Calculated properties

r²SCAN+rVV10 gives the (0001) surface of Si2Te3 (P-31m) a work function Φ of 4.72 eV.
r²SCAN+rVV10 predicts that the (110) surface plane of Ag1 Ga1 Mg2 S4 (Pmn2_1, orthorhombic) has a specific surface energy of 0.60 J/m^2.
DFT-r2SCAN predicts that Ni1 Pr2 Zn1 (P2_1/m, monoclinic) has a cell volume per atom of 24.3 A^3/atom.
r²SCAN, against HSE06's band edges gives Ni_i in Cu2 In2 S3 Se1 (C2, monoclinic) a donor energy level below the bottom of the conduction band of 0.25 eV and a deepest defect level measured from the nearest band edge of 0.25 eV.